Simulation summary

r2SCAN meta-GGA predicts that Hg2 La1 Rh1 in Cmcm, #63 has a shear modulus of 25 GPa and a Young's modulus E of 69 GPa. GGA-PBEsol predicts that Ni31Si12 in P321 has a shear modulus of 75 GPa and a Young's modulus E of 203 GPa. Experimentally, Ni31Si12 (P321) has a Young's modulus of 177 GPa (average for polycrystalline thin film).